DFT results

Formula, Case, Method, Remark, Hf 4f7/2 BE shift from the substrate signal [eV]
"aminated monoclinic HfO2(001), with 3.8 bridging NH2 and 3.8 bridging OH per nm²", "surface Hf atom (bonded to 5 O, and to 2 O of the adsorbate; 1.3 Å below the adsorbate-free surface's top heavy atom) beside reacted CO2 (turned into CH2NO2 (with NH2 from the slab, on Hf)), coverage 0.95 per nm²", HSE06 ΔSCF on r2SCAN+rVV10 geometries, "its lab check passed, but had no case like this; the surface is metastable, as it has a lower form; other products may be lower; less sure for a transition metal in a compound", 0.00